Q: What does DFT (r2SCAN) give for HfSnGeO6 [P4_2nm]?
A: The total magnetic moment per atom is 0.00 μ_B/atom.

Task: estimate the r²SCAN+U result for Bi2CuFeO6 [R3].
Answer: total magnetic moment per atom 0.30 μ_B/atom

Task: estimate the DFT (r2SCAN) result for W3Mo [Pm-3n].
Answer: total magnetic moment per atom 0.00 μ_B/atom

Q: What does r²SCAN+rVV10 give for KHgCl3 [Pnma]?
A: The total magnetic moment per atom is 0.00 μ_B/atom.